DFT results

CaPb2 (Pnma) | r2SCAN meta-GGA | enthalpy of formation -0.44 eV/atom